Simulation summary

| Crystal | Symmetry | measured | Theory | Result |
|---|---|---|---|---|
| Mg₃CdSe₄ | P-43m | - | r2SCAN+rVV10 | shear modulus 16 GPa; Young's modulus 44 GPa |
| CoMnV4O12 | C2/m | - | Slack's formula on r2SCAN+U's elastic constants | lattice thermal conductivity at 300 K by Slack's formula 3.9 W/(m K) |
| B20 cobalt monosilicide | P2₁3 | density 6.5 g/cm³ (B20) | r2SCAN | density 6.86 g/cm³; states at Fermi level 0.14 per eV per atom |
| ZrNbSi | I4/mmm | - | r2SCAN | density 6.48 g/cm³; energy above competing phases 6 meV/atom; cohesive energy 6.40 eV/atom; states at Fermi level 0.45 per eV per atom |